DFT results

1. tetragonal lanthanum lutetium aluminum oxide LaLuAl2O6 (P4/mmm), under 10 GPa: DFT (r2SCAN) relative change in volume ΔV/V_0 -4.080 %
2. trigonal SnSi5C6 (P3m1), under 5 GPa: DFT (PBEsol) relative change in volume ΔV/V_0 -2.342 %
3. tetragonal lead tin hafnium oxide PbSnHf2O6 (P4/mmm), under 9 GPa: DFT (PBEsol) relative change in volume ΔV/V_0 -4.389 %
4. rhombohedral Co-Ag compound CoAg (R-3m), under 9 GPa: DFT (PBE) relative change in volume ΔV/V_0 -5.941 %
5. WS3 (P6/mmm), at 4 GPa: DFT (PBEsol) relative change in volume ΔV/V_0 -4.718 %
6. tetragonal BaSrTi2O6 (BST50) (P4/mmm), under 12 GPa: DFT (PBE) relative change in volume ΔV/V_0 -6.126 %
7. CuPt-type InGaP2, under 1 GPa: DFT (PBEsol) relative change in volume ΔV/V_0 -1.309 %
8. Pr2CuS4 (I4/mmm), at 1 GPa: DFT (PBEsol) relative change in volume ΔV/V_0 -1.109 %